DFT results

When vanadium (V, which isn't a vacancy) on Y's site in cubic Y2O3 in Ia-3 (charge +2, on the Y site with 6 O at 2.25 to 2.33 Å, atom: Y with 6 O at 2.21 to 2.54 Å, 4.0 Å from the defect) is calculated with DFT (r2SCAN), the QTAIM atomic charge of Y in the ground state is 2.20 e and the shift in the QTAIM atomic charge of Y from its value in the defect-free crystal is 0.00 e.